Calculated properties

r²SCAN gives an O vacancy with added 2 H near the interface of SiO2 on Si(001) (model 2) (0.8 Å into the Si from interface 1) (remark: one site in one model; one charge is only metastable; the same calculation in HSE06 missed its lab check) an ε(+2/0) − E_VBM, Si of -0.72 eV, an ε(+1/0) − E_VBM, Si of -1.47 eV, an ε(0/-1) − E_VBM, Si of 2.83 eV and an ε(0/-2) − E_VBM, Si of 1.70 eV.